DFT results

Q: What does DD-r2SCAN give for the silicon-vacancy pair (Si_B–V_N) in c-boron nitride (in its lowest form at each charge) (remark: not checked against measurements)?
A: The transition level above valence band (+1/0) is 3.20 eV, the pressure coefficient of the transition level's height above the valence band (+1/0) is -3 meV/GPa and the pressure coefficient of the transition level's depth below the conduction band (+1/0) is 7 meV/GPa.

Task: estimate the r2SCAN+rVV10 result for the reaction O-H* + SiH3(NiPr2) → O-SiH3* + HNiPr2 (first ligand exchange) on dried amorphous SiO2, with strained, exposed Si and 1.4 free OH per nm² (1.45 nm² cell) (remark: one patch of a glass that a learned potential made).
Answer: H-N distance at the transition state (a bond that the reaction forms) 1.07 Å, Si-O distance at the transition state (a bond that the reaction forms) 2.65 Å, O-H distance at the transition state (a bond that the reaction breaks) 1.59 Å and Si-N distance at the transition state (a bond that the reaction breaks) 1.85 Å

Q: What does r2SCAN+rVV10 give for a rutile (101) TiO₂/HfO₂ SL (1 and 3 cation planes in turn, stress-free, space group Pc) (remark: not checked against measurements)?
A: The mean bond length of Ti is 1.950 Å, the shortest bond of Ti is 1.870 Å, the effective coordination number of Ti is 5.4, the largest displacement of Ti from its ideal site is 0.16 Å, the mean bond length of Hf is 2.079 Å and the shortest bond of Hf is 2.066 Å.

Q: What does DD-r2SCAN give for C on Si's site next to a vacancy of Ge in zinc-blende SiGe (F-43m) (an ordered alloy, net spin 0 μB at charge 0 and 1 μB at charge -1) (remark: the same atoms are lower as another defect; the spin is unsure; may be a broken-symmetry spin state; the carrier changes its orbital on the way; such barriers missed their lab check, and real ones can be far lower)?
A: The Marcus capture barrier (hole capture at charge -1) is 0.04 eV.

Q: What does r2SCAN give for an O atom (bonded to 2 Ga; 3.94 Å from the defect) at interstitial H (charge -1; as a hydroxyl; nearest metals Ga at 2.3 Å, Zn at 2.5 Å, Zn at 2.8 Å, Ga at 2.9 Å and In at 2.9 Å) in amorphous oxide with a metal composition of In:Ga:Zn = 2:3:1 (remark: not checked against measurements; a learned potential made the glass; it may ionize in a larger cell; metals trap two of the electrons, and in HSE06 such forms are almost never as stable as charge +1; without the cell's charged background, about 0.2 eV higher per unit of positive charge; with the core hole its sign may differ)?
A: The initial-state O 1s binding-energy shift (relative to its element's mean in the defect-free film) is -0.81 eV and the initial-state O 1s binding-energy shift (relative to the same atom without the defect) is 0.00 eV.

Task: estimate the LDA on r2SCAN+rVV10 geometries result for a metal-ferroelectric-metal stack of (111)-oriented Pca2_1 Hf₀.₅Zr₀.₅O₂ and Ir(111) electrodes at zero bias (6 cation planes thick, ordered alloy, fcc Ir strained to fit the film, abrupt single-domain model, polarization counted from cubic fluorite, with 1 O added for each outermost cation at its top interface, polarized toward the top interface) (remark: not checked against measurements; includes any change in the interface's reconstruction).
Answer: energy change from the stoichiometric interface (relative to O2 at 0 K, uncorrected) -2.17 eV per O added

Q: What does r2SCAN give for interstitial hydrogen near the Si(001)/SiO₂ interface (model 2) (7.0 Å into the Si from interface 2, bonded to 2 Si at charge +1, bonded to 1 Si at charge -1) (remark: one site in one model; a metastable level in HSE06; the same calculation in HSE06 missed its lab check)?
A: The transition level above valence band of Si (+1/0) is 0.55 eV.

Task: estimate the PBEsol on HSE06 geometries result for the titanium-vacancy pair (Ti_Hf–V_O) in zircon-type hafnium orthosilicate (charge +1, spin 1/2, about Cs symmetry, nucleus: Si with 4 O at 1.62 to 1.63 Å, 3.46 Å from the atom with the most spin).
Answer: net spin on the atom (in its Voronoi cell) 0.002 electrons

Q: What does r2SCAN give for an O atom (bonded to 3 In and 1 Zn; 3.31 Å from the defect) at interstitial H (charge -1; as H on metal; nearest metals In at 1.9 Å, In at 2.0 Å, Zn at 2.8 Å, In at 2.9 Å and Zn at 3.1 Å) in amorphous In-Zn oxide (In:Zn = 1:2) (remark: not checked against measurements; a learned potential made the glass; usually not the lowest form at this charge; without the cell's charged background, about 0.2 eV higher per unit of positive charge; with the core hole its sign may differ)?
A: The initial-state O 1s binding-energy shift (relative to its element's mean in the defect-free film) is 0.35 eV and the initial-state O 1s binding-energy shift (relative to the same atom without the defect) is 0.05 eV.

Q: What does r2SCAN molecular dynamics give for one impact of a neutral 25 eV Ar atom on fluorinated (1̄11) surface of monoclinic HfO₂, carrying 18.3 F per nm², after 4.6 exchanges per nm², each of an O for 2 F (incident along the normal, aimed at a point 0.1 Å from the highest Hf atom, on a line that passes 1.35 Å from F 1.2 Å above the top and 1.67 Å from F 1.0 Å above the top, slab at 0 K, depths below the host's highest atom, negative above it) (remark: the total energy wasn't well conserved; one trajectory, not a mean)?
A: The kinetic energy of the projectile (at 42.8 fs) is 7.17 eV, the kinetic energy of the projectile (at 53.2 fs) is 7.50 eV, the kinetic energy of the projectile (at 64 fs) is 7.40 eV and the kinetic energy of the projectile (at 74.9 fs) is 7.37 eV.

Task: estimate the r2SCAN result for an extra Be atom in amorphous Ru50Zr50 (relaxed from the largest voids, mean over sites) (remark: a learned potential made the glass).
Answer: magnetic moment of Be (at the easiest hop's saddle) 0 μB and distance from Be to its nearest atom (at the easiest hop's saddle) 2.20 Å

Task: estimate the r2SCAN with a full core hole result for an O atom (neighbours In at 2.02 Å (which has 4 O), In at 2.08 Å (5 O), In at 2.32 Å (6 O), In at 2.44 Å (6 O); 2.48 Å from the defect) at an O vacancy (charge +2; the missing O was bonded to 3 In; nearest metals In at 2.3 Å, In at 2.3 Å, In at 2.4 Å, Zn at 3.1 Å and In at 3.6 Å) in amorphous indium-zinc oxide (2:1 In:Zn) (1 eV broadening, energy scale calibrated to ZnO's measured peak) (remark: such values missed their lab check; a learned potential made the glass).
Answer: onset of the O K-edge absorption (where the cross-section reaches 0.25 Mb) 530.71 eV, centroid of the O K-edge absorption (over 528 to 548 eV) 538.11 eV, peak energy of the O K-edge absorption (1st of 2 peaks) 534.0 eV and peak energy of the O K-edge absorption (2nd of 2 peaks) 538.3 eV